First-principles data

[PBEsol] orthorhombic Rb₂GeClI₃ [Immm]: cell volume per atom = 39.2 Å³ per atom
[HSE12s] hexagonal Mn₄AuC₂As [P-6m2]: density of states N(E) averaged over approximately EF ± 0.2 eV = 0.364 states/eV per atom, spin polarization near the Fermi level = 6.91 %, largest local magnetic moment (spin contribution) = 3.562 μB
[r2SCAN+SOC] tetragonal PtAg [P4/nmm], (110)-oriented surface, film thickness 5.9 Å (remark: doubtful: it includes the strain energy of another functional's geometry): surface energy σ = 1.57 J/m^2
[PBEsol] monoclinic potassium tantalate [C2/c], Ca replacing K (Ca_K), substituted fraction x = 1/8: total spin magnetic moment of the cell = 1 μB, largest local magnetic moment (spin contribution) = 0.183 μB
[HSE06] LaPd4Sn6 [I-42m], (001) surface, 5.0 Å film: calculated band gap = 0.00 eV
[r2SCAN] 2H-ScCuO₂, Mn replacing Sc (Mn_Sc), substituted fraction x = 1/8: total spin magnetic moment of the cell = 4 μB, largest local magnetic moment (spin contribution) = 3.898 μB
[PBEsol] monoclinic ordered Mg₀.₄Zn₀.₆Se₀.₆Te₀.₄ [Cm], neutral Zn vacancy (V_Zn) (site 3 of 3), 30-atom cell, chemical potentials of the pure elements: formation enthalpy = 2.92 eV
[r2SCAN] Mg2CuAlSe4 [I-42m], Fe substituting for Mg, 1 in 8: total spin magnetic moment of the cell = 4 μB, largest local magnetic moment (spin contribution) = 3.419 μB
[SOGGA] cubic BaCaZnIn [F-43m], neutral Ba on the Ca site (Ba_Ca), 32-atom cell, chemical potentials of the pure elements (remark: doubtful: it includes the strain energy of another functional's geometry): formation enthalpy = 0.01 eV
[PBEsol] rhombohedral Cr₂CoGaO₆ [R3], Cd replacing Co (Cd_Co), substituted fraction x = 1/4: total spin magnetic moment of the cell = 23 μB, largest local magnetic moment (spin contribution) = 2.471 μB
[HSE06] hexagonal MgNi₂In [P6₃/mmc]: calculated band gap = 0.00 eV
[HSE06] CaC2-type barium peroxide: calculated widest gap in the density of states around EF = 3.723 eV, calculated electronic gap between occupied and empty levels = 3.723 eV
[MN15-L] trigonal MgAuP [P3m1], neutral P vacancy (V_P) (7-fold site), 24-atom simulation cell (remark: doubtful): density of states N(E) averaged over approximately EF ± 0.4 eV = 0.203 states/eV per atom
[r2SCAN] monoclinic SrIrZnO₅ [C2/c], neutral Ir on the Zn site (Ir_Zn), 32-atom simulation cell (remark: doubtful): average outward breathing displacement of the defect's nearest neighbours = -0.045 angstrom, largest host-atom relaxation distance = 0.294 angstrom
[PBEsol] orthorhombic Sr₄Ag [Fdd2], (010)-oriented surface, film thickness 11.3 Å: surface energy σ = 0.48 J/m^2
[HISS] trigonal Co₂PtNiCu₄ [P3m1], (11-20)-oriented surface, film thickness 3.8 Å (remark: doubtful: it includes the strain energy of another functional's geometry): surface energy σ = 1.43 J/m^2
[MS-B86bl] tetragonal TiPdNiAu [I-4m2]: density of states N(E) averaged over approximately EF ± 0.2 eV = 0.379 states/eV per atom, ⟨vF⟩ = 4.667 10⁵ m/s
[PBEsol] A15 Mo₃Ge, W replacing Mo (W_Mo), substituted fraction x = 1/24: density of states N(E) averaged over approximately EF ± 0.4 eV = 0.500 states/eV per atom
[r2SCAN] tetragonal ordered Cu₇In₀.₅Ga₀.₅ [P4/mmm], neutral Cu vacancy (V_Cu) (site 3 of 5), 32-atom simulation cell: density of states N(E) averaged over approximately EF ± 0.4 eV = 0.290 states/eV per atom
[HSE06] orthorhombic Ca₂MgTeS₂ [Immm]: cell volume per atom = 24.1 Å³ per atom
[PBEsol] wurtzite GaN [P63mc]: E_onset (α = 10 μm⁻¹) = 3.481 eV, optical reflectivity at a wavelength of 589 nm = 21.18 %, index of refraction at 589 nm = 2.703, imaginary refractive index (589 nm) = 0.074, index of refraction at 193 nm = 2.907; vs experimental value: refractive index 2.33 (hexagonal, at 1240 nm, at 1 eV)
[r2SCAN+D3(BJ)-ATM] cubic ScRhZn₄ [F-43m], W replacing Sc (W_Sc), substituted fraction x = 1/4: total spin magnetic moment of the cell = 3 μB, largest local magnetic moment (spin contribution) = 1.668 μB
[r2SCAN] tetragonal Pd₁₂In₃Sb [P4/mmm], neutral Sb on the In site (Sb_In) (site 1 of 2), 32-atom simulation cell: average outward breathing displacement of the defect's nearest neighbours = -0.006 angstrom, largest host-atom relaxation distance = 0.023 angstrom
[HSE06] cubic TiVRuSn [F-43m], (110)-oriented surface, film thickness 6.7 Å: density of states N(E) averaged over approximately EF ± 0.2 eV = 0.170 states/eV per atom, spin polarization near the Fermi level = 91.70 %, largest local magnetic moment (spin contribution) = 2.715 μB
[r2SCAN] rhombohedral Ru₂RhCoAl₄ [R3m]: density of states N(E) averaged over approximately EF ± 0.2 eV = 0.350 states/eV per atom
[r2SCAN+rVV10] tetragonal hafnium oxide [P4₂/nmc], Fe replacing Hf (Fe_Hf), substituted fraction x = 1/16: calculated electronic gap between occupied and empty levels = 1.083 eV
[LDA] CaCu7O12 [Im-3], neutral N interstitial, 40-atom cell: density of states N(E) averaged over approximately EF ± 0.4 eV = 0.470 states/eV per atom
[PBEsol+DMFT] cubic HfMnIrRh [F-43m], (110)-oriented surface, film thickness 6.6 Å: largest local d moment surviving at long times in the paramagnet = 4.075 μB, maximum short-time (τ = 0) d-shell moment = 4.160 μB
[PBEsol] trigonal MoCrC [P3m1], (11-20)-oriented surface, film thickness 5.9 Å: density of states N(E) averaged over approximately EF ± 0.2 eV = 1.000 states/eV per atom, spin polarization near the Fermi level = 5.86 %, largest local magnetic moment (spin contribution) = 0.830 μB
[AM05] MgLa2Sn8 [Cmmm], Ge substituting for Sn (site 2 of 3), 1 in 24: density of states N(E) averaged over approximately EF ± 0.4 eV = 0.527 states/eV per atom
[HSE06] monoclinic In₂HfSiO₇ [Cm]: calculated band gap = 4.44 eV
[r2SCAN+D3(BJ)] monoclinic Mo₃S₃SeTe₂ [Cm], two-dimensional (2D) nanosheet, 1L: calculated smallest valence-to-conduction band gap at the same k-point = 1.458 eV